{"compound": "Ba₃OTe₂", "space_group": "P-3m1, No. 164", "method": "DFT (PBEsol)", "effective mass of electrons [mₑ]": 0.38}
{"compound": "InGa₂Al₃P₆", "space_group": "P-4m2, No. 115", "method": "GFN1-xTB (tight binding)", "lowest optical-branch frequency at the BZ center (negative for an imaginary mode) [cm-1]": 51.77}
{"compound": "delta-AuSn", "space_group": "P63/mmc", "system": "+2.4% biaxial strain in the (0001) plane", "method": "DFT (r2SCAN)", "remark": "without LO-TO splitting", "highest phonon wavenumber at q = 0 (without LO–TO splitting) [cm-1]": 166}
{"compound": "Heusler NbCo2Al", "space_group": "Fm-3m", "method": "PET-OMat-S (machine-learned potential)", "remark": "without LO-TO splitting", "highest phonon wavenumber at q = 0 (without LO–TO splitting) [cm-1]": 305}
{"compound": "CdIn2GeSbAs3", "space_group": "Cm", "method": "hybrid DFT (HSE06)", "calculated bandgap energy [eV]": 0.31}
{"compound": "Ti₅Te", "space_group": "Cmmm, No. 65", "method": "DFT (PBEsol)", "mean atomic volume [Å³/atom]": 17.1}
{"compound": "Pb₄Si₃C", "space_group": "P3m1, No. 156", "method": "OFR2", "average DOS within approximately ±0.2 eV of the Fermi level [states/eV per atom]": 0.251}
{"compound": "Ni₂Al₃", "space_group": "P6₃/mmc, No. 194", "method": "DFT (PBEsol)", "mean atomic volume [Å³/atom]": 14.5}